Calculated properties

compound  space group  system  method  remark  result
MoSi2  I4/mmm, #139  C11b-type structure, fully relaxed shear deformation in the (001)[110] system  r2SCAN meta-GGA  this method missed its lab check  theoretical strength in shear τth (first local maximum of the Cauchy stress) 36.5 GPa; ideal-strength-to-shear-modulus ratio 0.171
gas-phase formation of WO(SiHCl2)Cl3 and HCl from WOCl4 and SiH2Cl2 by silylation  -  -  ωB97X-D3(BJ)  -  internuclear separation of the reacting W–Cl bond in the first reactant 2.28 angstrom; BO_Mayer(W–Cl) of the reacting bond in reactant 1 1.10; net charge on the W atom in reactant 1 by Hirshfeld partitioning 0.69 e; H–Si interatomic distance for the bond undergoing reaction in the second reactant 1.47 angstrom; Mayer bond order in reactant 2 of the H–Si bond involved in the reaction 0.94
SiBr2I adsorbate on TaSi2(10-12), Si-terminated  -  -  rev-vdW-DF2  some starts fell apart, so it may be short-lived  q_Bader(ads) -0.47 e; work function change upon adsorption at one adsorbate per 1.53 nm² 0.14 eV; highest adsorbate normal-mode frequency (harmonic approximation) 398 cm⁻¹
Ir(EtCp)(chd) adsorbed on Ir(111) precovered with 7.4 O per nm²  -  1.61 nm² cell, chd: 1,3-cyclohexadiene  RPBE//rev-vdW-DF2  the same calculation in rev-vdW-DF2 missed its lab check on clean surfaces; includes a transfer of charge that depends on the cell, and is probably overstated; an adsorbed state may be short-lived  adsorption energy E_ads (negative = bound) 0.17 eV
reactant complex (RC) for the abstraction TiF4(g) + CH3(g) → TiF3(g) + CH3F(g)  -  doublet state  ωB97M-V//ωB97X-D3(BJ)  not checked against measurements  H(298 K) − ΣH(free reactants, 298 K) -7.7 kJ mol⁻¹
a-WO3 surface (4.1 OH nm⁻²) representing the native oxide of tungsten  -  Mo(CO)6 adsorbed, lateral cell area: 1.46 nm²  r2SCAN+rVV10  one patch of a glass that a learned potential made  nearest-neighbour distance from the molecule's O to surface H 1.98 angstrom; sum of the Bader net atomic charges over the adsorbed molecule 0.00 e
N_W in WSi2(112) (tetragonal, Si-terminated, site depth 1.2 Å)  -  nitrogen relaxes away from the ideal site  RPBE on rescaled rev-vdW-DF2 geometries  the same calculation in rev-vdW-DF2 missed its lab check on pure metals  substitution energy of N for W (N referenced to gas-phase NH3 minus 3/2 H2, W to solid W) 2.77 eV; E_seg (vs. equivalent site 5.1 Å deep, negative when this site is preferred) -2.06 eV
amorphous Si3N4 with 4.3 F and 4.3 NH per nm²  -  (dimethylamino)trimethylsilane adsorbed, 1.16 nm² cell, gas at 10 Pa  transition-state theory on rev-vdW-DF2//r2SCAN+rVV10  not checked against measurements; one patch of a glass that a learned potential made; the slab has a lower form  log10(θ) at adsorption-desorption equilibrium for the intact molecule, 250 °C, reactions ignored -8.0